formula & space group & case & theory & result \\
\hline
Pt2 Re1 Rh2 & No. 139 & - & DFT (r2SCAN) & resistivity times mean free path along worst axis 15.7 ×10⁻¹⁶ Ω m² \\
Br6 K1 Pu2 & No. 162 & - & r2SCAN+rVV10 & energy above hull 24 meV/atom; cohesive energy 3.84 eV/atom; density 4.97 g/cm³ \\
Ba4AsCl5 & Immm & - & r2SCAN+rVV10 & electron mass (along a) 0.33 m_e; electron mass (along b) 0.39 m_e; electron mass (along c) 48 m_e \\
Cu2 Rh1 Y4 Zn1 & No. 166 & - & DFT (r2SCAN) & permittivity at 633 nm (ε1) -1.3; permittivity at 633 nm (ε2) 8.6 \\
Ag5 Ca1 Mg4 & No. 123 & - & DFT (r2SCAN) & states at the Fermi level 0.35 per eV per atom \\
ScIr2Si2 & P4/nmm & - & DFT (r2SCAN) & unscreened plasma energy of free electrons 3.97 eV; least unscreened plasma energy over polarisations 2.38 eV; lowest plasmon 21.31 eV; sunlight absorbed by an opaque piece 45 %; daylight through a 10 nm film 28 %; width of hyperbolic range 0.00 eV \\
SrRuGe & P4/nmm & - & r2SCAN+rVV10 & reflectance (450 nm) 38 %; reflectance (550 nm) 42 %; reflectance (633 nm) 42 %; reflectance (650 nm) 42 % \\
B1 Ba1 Ga2 Ir2 & No. 123 & - & DFT (r2SCAN) & resistivity times mean free path along worst axis 20.8 ×10⁻¹⁶ Ω m² \\
Bi1 Br6 Rh1 & No. 5 & - & r2SCAN+rVV10 & energy above hull 32 meV/atom; cohesive energy 2.81 eV/atom; density 5.34 g/cm³; formation energy with spin-orbit coupling -0.610 eV/atom \\
Sn5 Sr1 Te6 & No. 12 & - & r2SCAN+rVV10 & bulk over shear modulus 1.70; longitudinal sound speed 3.60 km/s; transverse sound speed 2.07 km/s; mean sound speed 2.30 km/s; Debye temperature 214 K; minimum lattice thermal conductivity 0.42 W/(m K) \\
As4 Ir1 Pt3 Sr2 & No. 115 & Ir-193 Mossbauer data & DFT (r2SCAN) & isomer shift against Ir metal (Ir) -1.05 mm/s \\
ScIrCuAl & F-43m & - & DFT (r2SCAN) & wavelength (dip in reflectance) 510 nm; reflectance (dip in reflectance) 33 % \\